With r2SCAN linear response, Monte Carlo, we obtain for spinel Ni2CoO4 (space group Fd-3m) a Curie point from linear-response theory of 1125 K. With PBE, we obtain for CsMoF4 (space group Pmna) a net spin moment of 0.00 Bohr magnetons per atom. Calculations on Ta4NiB4H (space group Immm) with r2SCAN yield a rigidity modulus of 188 GPa and a Young's modulus E of 463 GPa. With r2SCAN, we obtain for BeTa2O6 (space group P42/mnm) a net spin moment of 0.00 Bohr magnetons per atom. With PBE, we obtain for TiCrFe4Si2 (space group #141) a theoretical density of 7.02 g/cm3, a ΔE vs. competing phases of 27 meV/atom and an atomization energy per atom of 5.25 eV/atom. With r2SCAN+rVV10, we obtain for CdCl2-type NiI2 a rigidity modulus of 16 GPa and a Young's modulus E of 39 GPa. Calculations on double perovskite Sr2AlTaO6 with r2SCAN yield a Debye velocity vD of 4.66 km/s, a maximum sound velocity over all directions of 7.36 km/s, a min. single-crystal sound speed (all directions) of 3.89 km/s, a Zac (polycrystalline) of 48.4 MRayl and a Cahill minimum thermal conductivity κ_min at 300 K of 1.32 W m⁻¹ K⁻¹. With r2SCAN, we obtain for CuAs2P2Br (space group #2) a theoretical density of 4.28 g/cm3, a ΔE vs. competing phases of 15 meV/atom and an atomization energy per atom of 3.14 eV/atom.